Computed values

DFT-PBEsol predicts that Ag2MgSnTe4 [#82] has a lowest zone-center optical phonon frequency (negative if imaginary) of 27.77 cm⁻¹, a κl,avg (300 K) of 1.525 W/(m K), a κph(300 K) perpendicular to the c axis of 1.536 W/(m K), a c-axis component of the lattice thermal conductivity tensor at room temperature of 1.503 W/(m K) and a mean κ_lat of the monoisotopic crystal at room temperature of 1.532 W/(m K).
BLYP predicts that MgO4Se [#82] has a calculated direct band gap of 3.185 eV.
DFT (r2SCAN) gives ordered Ta0.5Nb0.5W [#6] an average distance from the Nb site to its 8 nearest neighbors of 2.799 Å.
PET-OMat-S (machine-learned potential) gives BrMgSbSe2 [#12] (remark: without LO-TO splitting) a highest Γ-point phonon frequency of 265 cm⁻¹.
PET-MAD-S 1.6 (machine-learned potential) predicts that KLa2NbO6 [#12] (ε_biax = -1% in the (001) plane) (remark: without LO-TO splitting) has a highest Γ-point phonon frequency of 760 cm⁻¹.
rSCAN gives AuCu2Zn3 [#123] an E_f of -0.14 eV/atom.
PET-OMat-S (machine-learned potential) predicts that AlCu3 [#139] has an average volume per atom of 12.4 Å3/atom.
WC gives MoNiSi3Zr [#38] a N(E) within ~0.2 eV of EF of 0.473 states/eV per atom.
DFT (r2SCAN) gives BeS [#136] (ε_biax = +4.5% in the (001) plane) an E_strain of 32.02 meV atom⁻¹ and a mean biaxial stress (tension positive) of 7.294 GPa.
DFT (r2SCAN) gives MgCrBr6 [R-3] an average volume per atom of 26.1 Å3/atom.
DD-r2SCANH predicts that BaCdOPo [#186] has a calculated direct band gap of 1.940 eV.
AM05 predicts that AuLaSnZn2 [#107] has a N(E) within ~0.2 eV of EF of 0.415 states/eV per atom.
DFT (r2SCAN) gives w-BN [P63mc] (-2.4% uniaxial strain along [1-100]) a calculated E_gap of 5.52 eV. As measured, unstrained BN (h-BN, P63/mmc) has a band gap of 5.97 eV (approximate).
WC predicts that AsCuS [#164] has a N(E) within ~0.2 eV of EF of 0.283 states/eV per atom.
AM05 predicts that Co2CuNb [#225] has a N(E) within ~0.2 eV of EF of 0.378 states/eV per atom and a mean Fermi velocity ⟨vF⟩ of 3.499 10⁵ m/s.
DFT (LDA) gives Cs2ZrCl4Br2 [C2/m] (remark: doubtful: it includes the strain energy of another functional's geometry) an E_f of -2.13 eV/atom.